Calculated properties

crystal & space group & case & theory & strain along the (0001) plane normal [%] \\
\hline
Co3Pt2 & P-3m1 & +1.5% biaxial strain in the (0001) plane & PBEsol & -1.114 \\
Hf1 Se6 Zr2 & P3̄1c & (0001) biaxial strain, ε = +2% & r2SCAN+D3(BJ) & -0.932 \\